Calculated properties

Ga2La (P6/mmm, hexagonal) was studied in PBE+D3 (remark: doubtful), where its DOS near EF (about ±0.2 eV) equals 0.499 states/eV per atom and its average Fermi velocity equals 5.139 10⁵ m/s.
CoNi2PtSi4 (Pm, monoclinic) (constrained to the PtPdNi2Si4 lattice) was studied in r2SCAN meta-GGA, where its DOS near EF (about ±0.2 eV) equals 0.296 states/eV per atom.
Within DFT (PBEsol), BIn2Sb3 (I-4m2, tetragonal) is found to have a DOS near EF (about ±0.2 eV) of 0.143 states/eV per atom, a Hill shear modulus of 22.61 GPa, a Young's modulus E in the Hill approximation of 59.57 GPa, a C11 of 79.50 GPa, a C12 of 37.96 GPa and a C13 of 41.95 GPa.
Within BLYP, TiVO4 (R-3m) (on the lattice of TiZrO4) is found to have a DOS near EF (about ±0.2 eV) of 0.593 states/eV per atom, a spin polarisation near the Fermi level of 99.95 % and a maximum local spin moment of 1.099 μ_B.
IrNi (Cmmm, orthorhombic) was studied in r2SCAN meta-GGA, where its DOS near EF (about ±0.2 eV) equals 1.593 states/eV per atom and its average Fermi velocity equals 3.244 10⁵ m/s.
PtTe (R-3m, rhombohedral) (-1% (0001) biaxial strain) was studied in PBE+rVV10L, where its DOS near EF (about ±0.2 eV) equals 0.478 states/eV per atom and its average Fermi velocity equals 8.351 10⁵ m/s.
PdPtGeSi (Pm) (+1% biaxial strain in the (001) plane) was studied in rVV10, where its DOS near EF (about ±0.2 eV) equals 0.249 states/eV per atom.
Within DFT (PBE), C54 Ge2Ti (+1.5% [010] uniaxial strain, lateral dimensions fixed) is found to have a DOS near EF (about ±0.2 eV) of 0.359 states/eV per atom.
B2 AlRu (+2.4% (001) biaxial strain) was studied in revTPSS, where its DOS near EF (about ±0.2 eV) equals 0.794 states/eV per atom, its average Fermi velocity equals 5.497 10⁵ m/s, its E_strain equals 16.21 meV/atom and its mean biaxial stress (tension positive) equals 7.961 GPa.
GdScTe2 (R-3m, rhombohedral) (uniaxial [1-100] strain of +1.6%) was studied in DFT (PBE) (remark: doubtful), where its DOS near EF (about ±0.2 eV) equals 1.008 states/eV per atom and its spin polarisation near the Fermi level equals -44.46 %.
CsKCr4As4 (C2/m) (at 4 GPa) was studied in DFT (PBE), where its DOS near EF (about ±0.2 eV) equals 0.312 states/eV per atom.
As2Cl2SbTa (P3m1, trigonal) (under 4 GPa pressure) was studied in DFT-LDA, where its DOS near EF (about ±0.2 eV) equals 0.745 states/eV per atom.